First-principles data

[DD-RSH-CAM] zinc-blende carborundum, Be replacing C: shortest Be–Si bond length, q = +1 = 2.10 Å, off-center displacement of Be (charge state +1) = 0.01 Å, shortest Be–Si bond length, q = 0 = 2.01 Å, off-center displacement of Be (charge state 0) = 0.07 Å